Simulation summary

formula & space group & system & theory & remark & result \\
\hline
Sr$_3$NiO & Pm$\bar{3}$m & - & hybrid DFT (HSE06) & doubtful: it includes the strain energy of another functional's geometry & E$_f$ -0.90 eV atom⁻¹ \\
Cd$_4$ZnSTeSe$_3$ & C2 & - & M11 & - & theoretical electronic band gap 6.47 eV \\
Nb$_4$Co$_3$Ni$_3$Cu$_2$ & Pm & lattice parameters set to Nb$_4$Co$_3$Ni$_3$Al$_2$ values & DFT (PBEsol) & - & density of states within about 0.4 eV of the Fermi energy 1.254 states/eV per atom \\
ordered AlP$_{0.8}$As$_{0.2}$ & R$\bar{3}$m & - & MACE-MPA-0 (machine-learned potential) & - & frequency of the lowest Γ-point optical mode (negative values denote imaginary frequencies) 76.13 cm⁻¹ \\